1. chalcopyrite zinc germanium diphosphide in I-42d, No. 122: TASK computed smallest direct gap 2.155 eV [experimental value: smallest direct gap = 2.34 eV (300 K, reflectance spectra)]